formula	symmetry	method	remark	enthalpy of formation [eV atom⁻¹]
BiHf5N4	C2/m, monoclinic	TM	doubtful: it includes the strain energy of another functional's geometry	-1.22
MnCo4Al5	P4/mmm, tetragonal	DFT-PBEsol	-	-0.55
HfPt2	I4/mmm, tetragonal	RPA@r2SCAN	-	-1.07
C8H26Al2N4	P-1, triclinic	r2SCAN+rVV10	-	-0.22